Within r2SCAN+rVV10, CaDy2O4 (space group Fd-3m) is found to have a volume per atom of 16 Å^3/atom.
SrY5V6O24 (space group I-4m2) was studied in r2SCAN+U (remark: the magnetic order is undecided), where its magnetic moment equals 0.0 Bohr magnetons per atom.
Within r2SCAN, cubic aluminum silicide (Al<sub>3</sub>Si) (space group No. 221) is found to have a theoretical density of 2.95 g cm⁻³, an energy relative to the most stable decomposition products of 155 meV atom⁻¹, a cohesion energy of 3.71 eV atom⁻¹ and a Fermi-level density of states of 0.36 per eV per atom.
Within PBEsol, tetragonal scandium molybdenum silicide (Sc<sub>2</sub>MoSi<sub>2</sub>) (space group No. 127) is found to have a calculated band gap E<sub>g</sub> of 0.0 eV.